{"compound": "monoclinic HfO2", "space_group": "P21/c, no. 14", "system": "Os_Hf, charge +2, spin 1, about C1 symmetry, nucleus: O with 1 Os at 1.88 Å and 2 Hf at 2.22 to 2.26 Å, 1.88 Å from the atom with the most spin", "method": "PBEsol on HSE06 geometries", "isotropic part of the ¹⁷O hyperfine tensor [MHz]": -4.70, "anisotropic part b of the ¹⁷O hyperfine interaction (A∥ = a_iso + 2b) [MHz]": -8.27, "¹⁷O NQCC [MHz]": -4.72, "N↑ − N↓ in the atom's Voronoi cell [electrons]": 0.153}
{"compound": "quartz (SiO2)", "space_group": "P3221, no. 154", "system": "Os_Si, charge -1, spin 3/2, about C2 symmetry, nucleus: O with 1 Si at 1.60 Å and 1 Os at 1.94 Å, 1.94 Å from the atom with the most spin, mean of 2 alike", "method": "r2SCAN on HSE06 geometries", "remark": "in a test radical the isotropic part was over 25% off the all-electron value", "isotropic part of the ¹⁷O hyperfine tensor [MHz]": -5.06, "anisotropic part b of the ¹⁷O hyperfine interaction (A∥ = a_iso + 2b) [MHz]": 4.69}
{"compound": "θ-Al2O3", "space_group": "C2/m, no. 12", "system": "V_Al–Hf_Al pair, charge +1, spin 3/2, on the Al site with 4 O at a mean 1.77 Å and the Al site with 4 O at a mean 1.77 Å, about Cs symmetry, nucleus: O with 3 Al at 1.76 to 1.89 Å, 2.46 Å from the atom with the most spin, mean of 2 alike", "method": "DD-PBE0 on HSE06 geometries", "remark": "the ground state is unsure", "isotropic part of the ¹⁷O hyperfine tensor [MHz]": -9.56, "anisotropic part b of the ¹⁷O hyperfine interaction (A∥ = a_iso + 2b) [MHz]": -5.25, "¹⁷O NQCC [MHz]": 2.15, "N↑ − N↓ in the atom's Voronoi cell [electrons]": 0.085}
{"compound": "monoclinic Ga2O3", "system": "Fe_Ga–Ca_Ga pair, charge +1, spin 3/2, on the Ga site with 6 O at a mean 2.00 Å and the Ga site with 6 O at a mean 2.00 Å, about C1 symmetry, nucleus: O with 1 Fe at 1.91 Å, 2 Ga at 1.91 to 2.08 Å and 1 Ca at 2.35 Å, 1.91 Å from the atom with the most spin", "method": "DD-PBE0 on HSE06 geometries", "remark": "the ground state is unsure", "isotropic part of the ¹⁷O hyperfine tensor [MHz]": -4.50, "anisotropic part b of the ¹⁷O hyperfine interaction (A∥ = a_iso + 2b) [MHz]": 4.40, "¹⁷O NQCC [MHz]": -6.54, "N↑ − N↓ in the atom's Voronoi cell [electrons]": 0.002}
{"compound": "bixbyite In2O3", "space_group": "Ia-3, no. 206", "system": "F_i–Zr_In pair, charge +1, spin 1/2, on the In site with 6 O at a mean 2.19 Å, about C1 symmetry, nucleus: O with 2 In at 2.13 to 2.33 Å, 1 Zr at 2.14 Å and 1 F at 2.23 Å, with the most spin", "method": "HSE06", "remark": "a lower, rearranged state exists", "isotropic part of the ¹⁷O hyperfine tensor [MHz]": -52.8, "anisotropic part b of the ¹⁷O hyperfine interaction (A∥ = a_iso + 2b) [MHz]": -127, "¹⁷O NQCC [MHz]": -12.9, "EFG asymmetry parameter η": 0.14, "N↑ − N↓ in the atom's Voronoi cell [electrons]": 0.836, "integrated s spin density inside the atomic PAW sphere [electrons]": 0.013}
{"compound": "monoclinic ZrO2", "space_group": "P21/c", "system": "F on O's site next to Ti on Zr's site, charge 0, spin 1/2, on the O site with 3 Zr at a mean 2.09 Å, about C1 symmetry, nucleus: O with 2 Zr at 2.05 to 2.06 Å and 1 Ti at 2.08 Å, 2.08 Å from the atom with the most spin", "method": "PBEsol on HSE06 geometries", "isotropic part of the ¹⁷O hyperfine tensor [MHz]": 2.28, "anisotropic part b of the ¹⁷O hyperfine interaction (A∥ = a_iso + 2b) [MHz]": -0.71, "¹⁷O NQCC [MHz]": 0.71, "N↑ − N↓ in the atom's Voronoi cell [electrons]": -0.001}
{"compound": "antiferrodistortive SrTiO3", "system": "Cr_Ti, charge 0, spin 1, about C1 symmetry, nucleus: O with 1 Ti at 1.89 Å, 1 Cr at 2.01 Å and 2 Sr at 2.65 to 2.67 Å, 2.01 Å from the atom with the most spin", "method": "DD-PBE0 on HSE06 geometries", "remark": "some of the distortion may be the host's own", "isotropic part of the ¹⁷O hyperfine tensor [MHz]": 1.62, "anisotropic part b of the ¹⁷O hyperfine interaction (A∥ = a_iso + 2b) [MHz]": -1.46, "¹⁷O NQCC [MHz]": -2.21, "N↑ − N↓ in the atom's Voronoi cell [electrons]": 0.002}
{"compound": "periclase (MgO)", "system": "Zr_Mg, charge 0, spin 1, about D4h symmetry, nucleus: O with 6 Mg at 2.09 to 2.11 Å, 4.71 Å from the atom with the most spin, mean of 8 alike", "method": "r2SCAN on HSE06 geometries", "remark": "in a test radical the isotropic part was over 25% off the all-electron value", "isotropic part of the ¹⁷O hyperfine tensor [MHz]": -0.74, "anisotropic part b of the ¹⁷O hyperfine interaction (A∥ = a_iso + 2b) [MHz]": -0.14}
{"compound": "HfSiO4", "space_group": "I41/amd, no. 141", "system": "F_O–B_Si pair, charge -1, spin 1/2, about Cs symmetry, nucleus: O with 1 B at 1.46 Å and 2 Hf at 2.09 to 2.21 Å, 1.46 Å from the atom with the most spin, mean of 2 alike", "method": "HSE06", "remark": "this charge is never the stable one", "isotropic part of the ¹⁷O hyperfine tensor [MHz]": -28.4, "anisotropic part b of the ¹⁷O hyperfine interaction (A∥ = a_iso + 2b) [MHz]": -5.42, "¹⁷O NQCC [MHz]": -3.93, "EFG asymmetry parameter η": 0.53, "N↑ − N↓ in the atom's Voronoi cell [electrons]": 0.042, "integrated s spin density inside the atomic PAW sphere [electrons]": 0.003}
{"compound": "argutite (GeO2)", "system": "Hg_Ge, charge 0, spin 1, about D2h symmetry, nucleus: O with 2 Ge at 1.84 Å and 1 Hg at 2.06 Å, 2.06 Å from the atom with the most spin, mean of 2 alike", "method": "DD-PBE0 on HSE06 geometries", "isotropic part of the ¹⁷O hyperfine tensor [MHz]": -47.3, "anisotropic part b of the ¹⁷O hyperfine interaction (A∥ = a_iso + 2b) [MHz]": -16.7, "¹⁷O NQCC [MHz]": 9.21, "N↑ − N↓ in the atom's Voronoi cell [electrons]": 0.186}
{"compound": "HfZrO4", "space_group": "Pc, no. 7", "system": "V_O–Mg_Hf pair, polar orthorhombic phase, Hf and Zr in alternate (001) planes, charge +1, spin 1/2, on the O site with 2 Hf and 1 Zr at a mean 2.11 Å, about C1 symmetry, nucleus: O with 1 Hf at 2.09 Å and 2 Zr at 2.09 to 2.15 Å, 2.62 Å from the atom with the most spin", "method": "DD-PBE0 on HSE06 geometries", "remark": "this charge is never the stable one", "isotropic part of the ¹⁷O hyperfine tensor [MHz]": -5.54, "anisotropic part b of the ¹⁷O hyperfine interaction (A∥ = a_iso + 2b) [MHz]": -5.71, "¹⁷O NQCC [MHz]": 1.04, "N↑ − N↓ in the atom's Voronoi cell [electrons]": 0.030}
{"compound": "cubic Y2O3", "space_group": "Ia-3, no. 206", "system": "N_O–N_O pair, charge -1, spin 1/2, about C2 symmetry, nucleus: O with 4 Y at 2.25 to 2.32 Å, 2.99 Å from the atom with the most spin, mean of 2 alike", "method": "r2SCAN on HSE06 geometries", "remark": "this charge is never the stable one; in a test radical the isotropic part was over 25% off the all-electron value", "isotropic part of the ¹⁷O hyperfine tensor [MHz]": -1.72, "anisotropic part b of the ¹⁷O hyperfine interaction (A∥ = a_iso + 2b) [MHz]": -1.36}
{"compound": "hexagonal La2O3", "system": "N_O–N_O pair, charge +1, spin 1/2, on the O site with 6 La at a mean 2.73 Å and the O site with 4 La at a mean 2.39 Å, about Cs symmetry, nucleus: O with 4 La at 2.35 to 2.43 Å, 4.96 Å from the atom with the most spin", "method": "r2SCAN on HSE06 geometries", "remark": "this charge is never the stable one; in a test radical the isotropic part was over 25% off the all-electron value", "isotropic part of the ¹⁷O hyperfine tensor [MHz]": -3.03, "anisotropic part b of the ¹⁷O hyperfine interaction (A∥ = a_iso + 2b) [MHz]": -0.83}
{"compound": "anatase TiO2", "space_group": "I41/amd", "system": "F on O's site next to Y on Ti's site, charge +1, spin 1/2, about C2v symmetry, nucleus: O with 3 Ti at 1.92 to 1.99 Å, 2.69 Å from the atom with the most spin, mean of 4 alike", "method": "PBEsol on HSE06 geometries", "remark": "a lower, rearranged state exists", "isotropic part of the ¹⁷O hyperfine tensor [MHz]": -7.63, "anisotropic part b of the ¹⁷O hyperfine interaction (A∥ = a_iso + 2b) [MHz]": -10.0, "N↑ − N↓ in the atom's Voronoi cell [electrons]": 0.063}
{"compound": "wurtzite ZnO", "space_group": "P63mc", "system": "Pd on Zn's site, charge -1, spin 1/2, about Cs symmetry, nucleus: O with 4 Zn at 1.96 to 1.99 Å, 3.25 Å from the atom with the most spin", "method": "PBEsol on HSE06 geometries", "isotropic part of the ¹⁷O hyperfine tensor [MHz]": -8.79, "anisotropic part b of the ¹⁷O hyperfine interaction (A∥ = a_iso + 2b) [MHz]": -1.30, "¹⁷O NQCC [MHz]": 0.33, "N↑ − N↓ in the atom's Voronoi cell [electrons]": 0.010}